formula & space group & functional & bulk modulus [GPa] \\
\hline
ordered GaP0.5As0.5 & P4/mmm & MACE-MPA-0 (machine-learned potential) & 85 \\
Nb3TaTi3C7 & R3m & PET-OMat-S (machine-learned potential) & 274 \\